At the r2SCAN level, Ba2GeO4 (dibarium germanate) (No. 14) shows a frequency of the most intense Raman mode of 753 1/cm, a percent area of the most intense Raman band of 30, a scattering efficiency per unit path length and solid angle of the strongest Raman peak of 100 ×10⁻⁹ per cm per sr, a spectrally integrated Raman efficiency (all bands) of 350 ×10⁻⁹ per cm per sr and an average high-frequency dielectric constant ε_∞ of 3.45. According to r2SCAN, STeZn2 (No. 8) has a frequency of the most intense Raman mode of 160 1/cm, a percent area of the most intense Raman band of 26, a scattering efficiency per unit path length and solid angle of the strongest Raman peak of 210 ×10⁻⁹ per cm per sr, a spectrally integrated Raman efficiency (all bands) of 800 ×10⁻⁹ per cm per sr and an average high-frequency dielectric constant ε_∞ of 6.77.